formula	symmetry	case	method	result	experimental value
Pt	Fm-3m	-	MACE-MPA-0 (machine-learned potential)	shear modulus (Hill average) 49.09 GPa; Young's modulus (Hill average) 138.2 GPa; elastic constant C11 292.8 GPa; elastic constant C12 228.8 GPa; elastic constant C44 65.46 GPa; Poisson's ratio (Hill average) 0.408	shear modulus = 61 GPa (fcc), Young's modulus = 168 GPa (fcc), C11 = 346.7 GPa (cubic, single crystal), C12 = 251 GPa (fcc), C44 = 76 GPa (fcc), Poisson's ratio = 0.39 (298 K, annealed)
B2Cu2S3Se	C2	C2 ordering, 42% unlike pairs	PET-OMAD-S (machine-learned potential)	shear modulus (Hill average) 60.27 GPa; Young's modulus (Hill average) 153.9 GPa; highest zone-centre vibration of the computed cell 643.5 cm⁻¹; energy relative to the C2 order with 50% unlike pairs 1.972 meV/atom; Poisson's ratio (Hill average) 0.276; longitudinal speed of sound in a polycrystal 6.463 km/s	-
CrIrTiZn	F-43m	-	PET-OMat-S (machine-learned potential)	shear modulus (Hill average) 84.70 GPa; Young's modulus (Hill average) 219.7 GPa; elastic constant C11 246.9 GPa; elastic constant C12 147.2 GPa; elastic constant C44 120.8 GPa; Poisson's ratio (Hill average) 0.297	-
La4Zn2Ga	R-3m	-	PET-MAD-S 1.6 (machine-learned potential)	shear modulus (Hill average) 7.95 GPa; Young's modulus (Hill average) 22.08 GPa; elastic constant C11 46.30 GPa; elastic constant C12 34.71 GPa; elastic constant C13 21.05 GPa; elastic constant C33 52.53 GPa	-
Nb	-	-	ADP (force field)	shear modulus (Hill average) 52.36 GPa; Young's modulus (Hill average) 141.0 GPa; elastic constant C11 225.7 GPa; elastic constant C12 117.0 GPa; elastic constant C44 51.06 GPa; Poisson's ratio (Hill average) 0.347	shear modulus = 36.94 GPa (298 K, quasi-isotropic), Young's modulus = 110 GPa (polycrystal, 293 K, cast niobium), C11 = 245.5 GPa (single crystal, 298 K), C12 = 134 GPa, C44 = 29 GPa (bcc), Poisson's ratio = 0.38 (bcc, 293 K)
La3Mg3PdPt2	P-62m	-	PET-OMat-S (machine-learned potential)	shear modulus (Hill average) 21.81 GPa; Young's modulus (Hill average) 58.83 GPa; elastic constant C11 85.07 GPa; elastic constant C12 46.06 GPa; elastic constant C13 57.66 GPa; elastic constant C33 94.65 GPa	-
Al4As3Bi3In2	P3m1	using the In2Al4As3Sb3 cell parameters	PET-OMAD-S+D3(BJ) (machine-learned potential)	shear modulus (Hill average) 20.11 GPa; Young's modulus (Hill average) 54.58 GPa; elastic constant C11 90.95 GPa; elastic constant C12 50.53 GPa; elastic constant C13 44.38 GPa; elastic constant C33 113.8 GPa	-
inverse Heusler CoFe2Ge	-	-	SevenNet-0 (machine-learned potential)	shear modulus (Hill average) 21.04 GPa; Young's modulus (Hill average) 60.87 GPa; elastic constant C11 204.5 GPa; elastic constant C12 180.9 GPa; elastic constant C44 30.94 GPa; Poisson's ratio (Hill average) 0.446	-
Cs2IrO6Rb	Fm-3m	-	r2SCAN meta-GGA	shear modulus (Hill average) 16.68 GPa; Young's modulus (Hill average) 43.77 GPa; elastic constant C11 84.01 GPa; elastic constant C12 16.18 GPa; elastic constant C44 9.93 GPa	-
Cr5Ge	Cmmm	-	SevenNet-l3i5 (machine-learned potential)	shear modulus (Hill average) 46.44 GPa; Young's modulus (Hill average) 129.2 GPa; Poisson's ratio (Hill average) 0.391; longitudinal speed of sound in a polycrystal 5.824 km/s; transverse speed of sound in a polycrystal 2.467 km/s; elastic Debye temperature 362.1 K	-
Cu2Pd3	R-3m	-	PET-OMAD-S (machine-learned potential)	shear modulus (Hill average) 56.62 GPa; Young's modulus (Hill average) 153.5 GPa; elastic constant C11 274.6 GPa; elastic constant C12 142.6 GPa; elastic constant C13 118.5 GPa; elastic constant C33 285.6 GPa	-
InTlBr6	R-3	-	DFT (PBEsol)	shear modulus (Hill average) 11.36 GPa; Young's modulus (Hill average) 29.09 GPa; elastic constant C11 32.79 GPa; elastic constant C12 11.80 GPa; elastic constant C13 17.50 GPa	-
PdS5	C2/m	-	DFT (PBEsol)	shear modulus (Hill average) 20.72 GPa; Young's modulus (Hill average) 51.58 GPa; Poisson's ratio (Hill average) 0.245; longitudinal speed of sound in a polycrystal 3.972 km/s; transverse speed of sound in a polycrystal 2.310 km/s	-
Pt5ScSn2	I4/mmm	-	PET-OMAD-S (machine-learned potential)	shear modulus (Hill average) 33.59 GPa; Young's modulus (Hill average) 94.29 GPa; elastic constant C11 215.7 GPa; elastic constant C12 135.5 GPa; elastic constant C13 145.7 GPa; elastic constant C33 182.7 GPa	-
Ga2In2PSb3	R-3m	-	r2SCAN meta-GGA	shear modulus (Hill average) 26.39 GPa; Young's modulus (Hill average) 69.50 GPa; elastic constant C11 101.3 GPa; elastic constant C12 37.69 GPa; elastic constant C13 50.41 GPa; elastic constant C33 89.24 GPa	-
C4H6Se4	P21/c	on the lattice of C4H6S4	r2SCAN+D3(BJ)	shear modulus (Hill average) 7.64 GPa; Young's modulus (Hill average) 20.81 GPa; Poisson's ratio (Hill average) 0.362	-
RbKNaSb	P-6m2	-	PET-MAD-S 1.6+D3(BJ) (machine-learned potential)	shear modulus (Hill average) 9.79 GPa; Young's modulus (Hill average) 23.85 GPa; energy relative to the P-3m1 structure 5.04 meV/atom; Poisson's ratio (Hill average) 0.218; longitudinal speed of sound in a polycrystal 3.063 km/s; transverse speed of sound in a polycrystal 1.838 km/s	-
AgF4La	P4/mmm	-	PBEsol+U+D3(BJ)	shear modulus (Hill average) 26.34 GPa; Young's modulus (Hill average) 71.47 GPa; elastic constant C11 151.3 GPa; elastic constant C12 71.22 GPa; elastic constant C13 54.50 GPa	-
Pd7Sn3	C2/m	-	PET-OMat-S (machine-learned potential)	shear modulus (Hill average) 34.41 GPa; Young's modulus (Hill average) 94.97 GPa; Poisson's ratio (Hill average) 0.380; longitudinal speed of sound in a polycrystal 4.059 km/s; transverse speed of sound in a polycrystal 1.786 km/s; elastic Debye temperature 233.7 K	-
Sn3Ta2Ti3Zr	Amm2	-	PET-MAD-S 1.6 (machine-learned potential)	shear modulus (Hill average) 44.77 GPa; Young's modulus (Hill average) 119.9 GPa; Poisson's ratio (Hill average) 0.339; longitudinal speed of sound in a polycrystal 4.523 km/s; transverse speed of sound in a polycrystal 2.233 km/s; elastic Debye temperature 276.9 K	-
Co6PtRh	P4/mmm	-	MACE-MPA-0 (machine-learned potential)	shear modulus (Hill average) 110.9 GPa; Young's modulus (Hill average) 281.6 GPa; elastic constant C11 309.4 GPa; elastic constant C12 151.2 GPa; elastic constant C13 150.7 GPa; elastic constant C33 308.5 GPa	-
BaIn2P2Sr	P-3m1	-	DFT-LDA	shear modulus (Hill average) 25.28 GPa; Young's modulus (Hill average) 65.03 GPa; elastic constant C11 90.47 GPa; elastic constant C12 31.55 GPa; elastic constant C13 38.54 GPa; elastic constant C33 62.57 GPa	-
GaInS2	P3m1	-	MACE-MPA-0+D3(BJ) (machine-learned potential)	shear modulus (Hill average) 19.42 GPa; Young's modulus (Hill average) 47.81 GPa; elastic constant C11 80.33 GPa; elastic constant C12 26.76 GPa; elastic constant C13 0.88 GPa; elastic constant C33 58.70 GPa	-
NiO2Zn	Pmmm	-	rigid-ion Morse (force field)	shear modulus (Hill average) 115.0 GPa; Young's modulus (Hill average) 287.6 GPa; highest zone-centre vibration of the computed cell 732.1 cm⁻¹; Poisson's ratio (Hill average) 0.250; longitudinal speed of sound in a polycrystal 6.974 km/s; transverse speed of sound in a polycrystal 4.025 km/s	-